Simulation summary

1. Ti4C3N (Pm-3m): GGA-PBEsol average DOS within approximately ±0.2 eV of the Fermi level 0.220 states/eV per atom, modulus of rigidity (Hill average) 207.9 GPa, aggregate Young's modulus Y (VRH) 499.3 GPa, C11 583.1 GPa, C12 125.5 GPa, C44 195.1 GPa
2. Co2Fe2BC (#6): GGA-PBEsol average DOS within approximately ±0.2 eV of the Fermi level 0.854 states/eV per atom, spin polarisation of the electronic states near the Fermi level -55.38 %, largest on-site spin moment 1.712 μB
3. MgCuNCl (I-4m2): r²SCAN average DOS within approximately ±0.2 eV of the Fermi level 0.642 states/eV per atom
4. CdCuPb2O4 (#123), at 3 GPa: GGA-PBE average DOS within approximately ±0.2 eV of the Fermi level 0.105 states/eV per atom
5. In8CdFe (#21), shear strain of +5.4% between the [010] and [100] directions: LAK average DOS within approximately ±0.2 eV of the Fermi level 0.418 states/eV per atom, spin polarisation of the electronic states near the Fermi level -21.18 %, largest on-site spin moment 2.558 μB
6. β-brass (ZnCu): r²SCAN average DOS within approximately ±0.2 eV of the Fermi level 0.236 states/eV per atom
7. A15 AuNb3, under uniaxial strain of +1.5% in the [110] direction: GGA-PBEsol average DOS within approximately ±0.2 eV of the Fermi level 1.424 states/eV per atom, energy relative to the unstrained structure 1.495 meV atom⁻¹, stress along the uniaxial loading direction (positive for tension) 2.177 GPa
8. VTaSe4 (P-6m2), +1.6% biaxial strain in the (0001) plane, other dimensions held: GGA-PBEsol average DOS within approximately ±0.2 eV of the Fermi level 0.629 states/eV per atom, spin polarisation of the electronic states near the Fermi level -23.14 %, largest on-site spin moment 1.151 μB
9. ordered Sn0.1Si0.4Ge0.5 (#160), (0001) in-plane biaxial strain of -3%: GGA-PBE average DOS within approximately ±0.2 eV of the Fermi level 0.104 states/eV per atom, energy relative to the unstrained structure 20.88 meV atom⁻¹, average in-plane normal stress (+ tensile, − compressive) -4.938 GPa
10. ordered Zr0.5Ti0.5C (#123): r2SCAN+SOC average DOS within approximately ±0.2 eV of the Fermi level 0.135 states/eV per atom
11. WOTe (P-6m2): DFT-LDA average DOS within approximately ±0.2 eV of the Fermi level 0.279 states/eV per atom
12. RhRu (#12): GGA-PBE average DOS within approximately ±0.2 eV of the Fermi level 1.184 states/eV per atom, mean magnitude of the group velocity on the Fermi surface 4.973 10⁵ m/s, direction-averaged ωp 8.378 eV, directionally averaged resistivity–mean free path product 4.197 10⁻¹⁶ Ω m²
13. CuSe (Pmmn), on the lattice of CuTe: PBE+D3(BJ) average DOS within approximately ±0.2 eV of the Fermi level 0.601 states/eV per atom, mean magnitude of the group velocity on the Fermi surface 4.348 10⁵ m/s
14. niobium phosphide (NbP) (#62), in the WP lattice: GGA-PBEsol average DOS within approximately ±0.2 eV of the Fermi level 0.327 states/eV per atom
15. Ca3TiCAs2 (P-6m2), at 4 GPa: optB88-vdW (remark: not the ground state) average DOS within approximately ±0.2 eV of the Fermi level 0.569 states/eV per atom, spin polarisation of the electronic states near the Fermi level 1.62 %, largest on-site spin moment 0.647 μB
16. MoTaS4 (#187), (0001) in-plane biaxial strain of +2%: DFT-LDA average DOS within approximately ±0.2 eV of the Fermi level 0.408 states/eV per atom
17. Sc2CO (#187): GGA-PBE average DOS within approximately ±0.2 eV of the Fermi level 0.062 states/eV per atom
18. VWO4 (#65), in the TiVO4 lattice: GGA-PBE average DOS within approximately ±0.2 eV of the Fermi level 0.483 states/eV per atom, spin polarisation of the electronic states near the Fermi level 56.21 %, largest on-site spin moment 1.647 μB
19. Al5W2Ta3 (#123), in the Ta3W2Ru5 lattice: DFT-LDA average DOS within approximately ±0.2 eV of the Fermi level 0.796 states/eV per atom
20. PbBi5 (P-62m), at 6 GPa: r²SCAN (remark: doubtful) average DOS within approximately ±0.2 eV of the Fermi level 0.498 states/eV per atom
21. LaHg2 (P6/mmm): LAK average DOS within approximately ±0.2 eV of the Fermi level 0.803 states/eV per atom
22. IrMnTi2 (#123): DFT-LDA (remark: doubtful) average DOS within approximately ±0.2 eV of the Fermi level 0.229 states/eV per atom, mean magnitude of the group velocity on the Fermi surface 4.082 10⁵ m/s
23. TiS (P4/nmm): GGA-PBEsol (remark: doubtful: it relaxed to a cell whose proportions differ from the given one's by over 8%) average DOS within approximately ±0.2 eV of the Fermi level 0.873 states/eV per atom, mean magnitude of the group velocity on the Fermi surface 3.497 10⁵ m/s
24. NiPtGeSi (#4), under uniaxial strain of -0.75% in the [100] direction: DFT-LDA average DOS within approximately ±0.2 eV of the Fermi level 0.392 states/eV per atom, energy relative to the unstrained structure 0.322 meV atom⁻¹, stress along the uniaxial loading direction (positive for tension) -0.747 GPa